Simulation summary

Crystal & Symmetry & Case & Theory & Remark & Result \\
\hline
gaseous RuCl3Br⁺ & - & doublet, cation of: bromotrichlororuthenium & PBE0-D3(BJ)//ωB97X-D3(BJ) & - & electronic energy of the quartet relative to the doublet 0.22 eV \\
a-InGaZnO$_4$ (cooling rate 270 K/ps) & - & O atom (bonded to 3 In and 1 Ga; 3.01 Å from the defect) at an O vacancy holding two H (charge +2; as one H on metal and a hydroxyl; the missing O was bonded to 1 In, 1 Ga and 2 Zn; nearest metals Ga at 1.8 Å, In at 2.1 Å, Zn at 2.4 Å, Zn at 2.5 Å and In at 3.5 Å) & r2SCAN & such values missed their lab check; a learned potential made the glass & ¹⁷O quadrupole coupling C_Q (eQV_zz/h) 2.95 MHz; η$_Q$ 0.67 \\
single copper solute atom on a substitutional site 4.6 Å below the (100) surface of molybdenum & - & - & r²SCAN+rVV10 on rescaled rev-vdW-DF2 geometries & the same calculation in rev-vdW-DF2 missed its lab check on pure metals & substitutional energy of Cu at the Mo site (μ_Cu and μ_Mo from the pure solids) 1.40 eV \\
gas-phase ion-pair dissociation e⁻ + CF$_3$CF=CH$_2$ → CF$_3$CCH$_2$⁺ + F⁻ + e⁻ & - & parent molecule: 2,3,3,3-tetrafluoropropene & ωB97M-V//ωB97X-D3(BJ) & not checked against measurements & thermodynamic threshold (T = 0 K) 11.10 eV \\
hydroxylated α-Al2O3(0001), with 15.3 bridging OH per nm² & - & surface O atom (bonded to H and 2 Al, and to Hf of the adsorbate; donating 2 H bonds to O; level with the adsorbate-free surface's top heavy atom) beside the adsorbed product of the step O-H* + O-Hf(OH)3* → (O)2Hf(OH)2* + H2O (earlier: HfCl4 binds at O-H and loses Cl as HCl, then H2O replaces the grafted group's Cl with OH, releasing HCl (three times)), coverage 0.73 per nm² & r²SCAN+rVV10 & the product may have lower forms & bond distance R(O–H) 0.98 Å; length of the shortest oxygen–aluminum bond 1.84 Å; maximum O–Al bond length 2.00 Å; surface–adsorbate O–Hf bond length 2.33 Å; min. donated HB length (H···O) 2.07 Å \\
Co_5 on clean monoclinic HfO$_2$(-111) & - & lowest form found, unreacted with the surface & rev-vdW-DF2 & the same calculation in r2SCAN+rVV10 missed its lab check; rests on an intact structure that is metastable against reacting with the surface; the flat form isn't level & cluster binding energy per atom vs. separated adatoms on the surface (positive = bound) 1.54 eV; adatom detachment energy (one atom, final state an isolated adatom) 1.80 eV \\
H atom transfer from adsorbed SiH$_4$ to the Si-terminated (112) surface of tetragonal WSi$_2$, leaving SiH$_3$* & - & - & harmonic transition-state theory on optB88-vdW//rev-vdW-DF2 & the same calculation in rev-vdW-DF2 missed its lab check on barriers & decadic logarithm of the forward rate coefficient in s⁻¹ at 200 °C 5.5; decadic logarithm of the forward rate coefficient in s⁻¹ at 300 °C 6.4; decadic logarithm of the forward rate coefficient in s⁻¹ at 400 °C 7.1; base-10 logarithm of the per-site reverse rate constant in s⁻¹ at 300 °C and unit coverages -2.3; log10 of the fraction of gas-phase collisions with the surface that lead to reaction at 300 °C -4.9 \\
dimethylaluminum chloride on clean Al(111) & - & coverage 0.91 per nm², intact & rev-vdW-DF2 & the same calculation in r2SCAN+rVV10 missed its lab check; counts from the monomer, though the vapour can be largely dimers & E$_{ad}$ (negative values indicate attraction to the surface) -0.92 eV \\
wurtzite GaN & P63mc & Fe on Ga's site, charge -1, spin 2, about Cs symmetry, nucleus: Ga with 4 N at 1.90 to 1.96 Å, 3.18 Å from the atom with the most spin, mean of 2 alike & HSE06 & the isotropic part lacks core polarization & ⁶⁹Ga isotropic hyperfine coupling 3.89 MHz; Ga-69 dipolar hyperfine constant A$_{dip}$ (A∥ = A$_{iso}$ + 2A_dip) 0.49 MHz \\
amorphous indium gallium zinc oxide with an atomic ratio of In:Ga:Zn = 1:4:1 & - & O atom (bonded to 1 In and 2 Ga; 1.68 Å from the defect) at interstitial H (charge -1; as a hydroxyl; nearest metals Ga at 2.4 Å, Ga at 2.5 Å, In at 2.6 Å, Ga at 2.7 Å and In at 2.9 Å) & r2SCAN & not checked against measurements; a learned potential made the glass; metals trap two of the electrons, and in HSE06 such forms are almost never as stable as charge +1; includes a lasting rearrangement of the glass; without the cell's charged background, about 0.2 eV higher per unit of positive charge; with the core hole its sign may differ & initial-state O 1s core-level binding energy shift relative to the O average in the defect-free film 0.17 eV; initial-state ΔBE(O 1s) vs. the same atom without the defect -0.06 eV \\
wurtzite ZnO containing 50 at.% beryllium relative to total cations & - & stress-free, one quasi-random Zn24Be24O48 cell, uniform polarization reversal through the layered hexagonal structure & r2SCAN & the same calculation in r2SCAN+rVV10 missed its lab check; real films switch at far lower fields & intrinsic coercive field for forward switching, from the steepest slope of the energy path 31.0 MV/cm; intrinsic coercive field from the maximum slope of the switching path, backward 31.0 MV/cm \\
N on O's site in amorphous In-Ga-Zn oxide (In:Ga:Zn = 2:1:2) & - & - & DD-PBE0 & a learned potential made the glass; not checked against measurements, and a related check on crystals missed; a single hole may be bound too weakly & standard deviation over sites of the effective correlation energy U 0.53 eV \\
Hf$_{0.5}$Zr$_{0.5}$O$_2$ (Pca2₁) doped with Ce at 12.5% of the cation sublattice & - & stress-free, one quasi-random Hf14Zr14Ce4O64 cell, uniform polarization reversal with oxygen crossing the cation planes, through Pbcm & HSE06 on r²SCAN+rVV10 geometries & not checked against measurements & polarization reversal barrier 176.1 meV per formula unit \\
As_2O≡Ga• centre near the interface of Al$_2$O$_3$ on Ga-terminated GaAs(001) & - & 0.8 Å into the GaAs from interface 1, the upper cation-terminated (001) face of GaAs against Al2O3, total charge 0, reaction: Ga-H + HF → Ga-F + H2 & r²SCAN+rVV10 + transition-state theory with a kT/h prefactor & one path at one site in one model; the products have a lower arrangement; not checked against measurements & zero-point-corrected log10 of the reverse reaction rate in s⁻¹ at 125 °C -5.6; zero-point-corrected log10 of the reverse reaction rate in s⁻¹ at 400 °C 2.2 \\
reaction Al(CH3CH(CH2)CH3)2(hfac)* → Al(CH3CH(CH2)CH3)(hfac)* + CH3CH(CH2)CH3* on Al-terminated θ-CuAl2(001) & - & hfac: hexafluoroacetylacetonate & r²SCAN+rVV10//rev-vdW-DF2 & the same calculation in rev-vdW-DF2 missed its lab check; further bonds break past the saddle & transition-state energy relative to the adsorbed reactant 0.52 eV; E$_{TS}$ − E(gas-phase reactant) -2.24 eV \\
the gas-phase abstraction Si(CH3)3(N(CH3)2) + H → Si(CH2)(CH3)2(N(CH3)2) + H2 & - & - & ωB97X-D3(BJ) & - & doublet TS entropy relative to isolated reactants (T = 298 K, p = 1 bar) -96.6 J/(mol K); ZPE(TS) − ΣZPE(isolated reactants) for the doublet path -5.7 kJ mol⁻¹ \\